Simulation summary

When the (100) surface of FeCoNi (space group I4mm) (6.2 Å film) is calculated with GGA-PBE, the electronic density of states near the Fermi level (within about 0.2 eV) is 1.032 states/eV per atom, the spin polarization near EF is -68.97 % and the maximum local spin moment is 2.894 μ_B.